gallium(III) arsenide(110) surface; r2SCAN; E_vac − E_VBM: 5.15 eV; vs observed: ionisation energy 5.5 eV (zinc blende, single crystal, (110) face, cleaved in UHV)